| compound | space group | system | theory | minimum F-Ag distance [Å] | d(F–V_Ag) with the vacancy at the nearest ideal Ag site [Å] |
|---|---|---|---|---|---|
| Ag | Fm-3m | F trapped at a vacancy, F next to 12 Ag | DFT-r2SCAN | 2.64 | 0.40 |